Computed values

Within r²SCAN, tetragonal GaZrSb (I4/mmm) is found to have a formation energy per atom of -0.5 eV atom⁻¹.
Within r²SCAN, trigonal Ga3AuLi2 (P3m1) is found to have a magnetization M of 0.0 Bohr magnetons per atom.
Within r²SCAN+rVV10, Li5TcO6 (C2/m) is found to have a cell volume per atom of 8 Å³/atom.
Within r²SCAN, monoclinic PaGaCa2O6 (P21/c) is found to have a shear elastic modulus of 64 GPa and an E of 168 GPa.